With r²SCAN+rVV10, we obtain for initially bare Mo(110), after adsorbing 3.6 S per nm² (0.84 nm² cell) (remark: from a provisional projection) a mean ICOHP of the intact Mo–Mo back bonds before modification, for surface Mo bonded to 1 S of the added atoms of -2.27 eV and a post-modification mean ICOHP of surviving Mo-Mo back bonds at surface Mo bonded to 1 added S of -2.12 eV.
With r²SCAN+rVV10, we obtain for monolayer MoS2, after adsorbing 2.9 H per nm² (1.40 nm² cell) (remark: from a provisional projection) an initial-state average ICOHP of the back bonds to Mo left unbroken, for surface S that gains 1 added H neighbors of -3.46 eV and an avg. ICOHP (S–Mo back bonds, intact), after modification, surface S bound to 1 added H of -2.05 eV.